Simulation summary

[r2SCAN] hexagonal NbReSi (P-62m): NN Re–Si separation = 2.41 angstrom, NN Nb–Si separation = 2.66 angstrom
[r2SCAN] orthorhombic Ba3Ga2Si3 (Cmcm): NN Ga–Si separation = 2.52 angstrom, NN Ba–Si separation = 3.14 angstrom
[r2SCAN+rVV10] monoclinic ScCl3·6H2O (P21/c): NN O–H separation = 0.98 angstrom, NN H–Cl separation = 2.07 angstrom, NN Sc–O separation = 2.12 angstrom
[r2SCAN] Dy5Co2B6 (R-3m): shortest B–B bond length = 1.78 angstrom, NN Co–B separation = 2.09 angstrom, NN Dy–B separation = 2.64 angstrom, NN Dy–Co separation = 2.79 angstrom